First-principles data

When cubic Rb₂PdH₆ (#225) (+0.5% isotropic strain within the (001) plane) is calculated with DFT (r2SCAN), the volume is 17.3 Å³/atom.